Computed values

With r2SCAN ΔSCF on r2SCAN+rVV10 geometries, we obtain for a surface Mg atom (bonded to 5 O, and to Cl of the adsorbate; level with the adsorbate-free surface's top heavy atom) beside the adsorbed product of the step Si2Cl6 → SiCl3* + SiCl3* (SiCl3 = trichlorosilyl) on bare MgO (100) substrate (coverage 0.71 × 10¹⁴ cm⁻²) (remark: its lab check passed, but had no case like this; its calibration, in a metal, may not carry over; the product may have lower forms) an E$_B$(Mg 2p3/2) (adsorbate-free surface E$_{vac}$ = 0, calibrated to one experimental line) of 54.06 eV.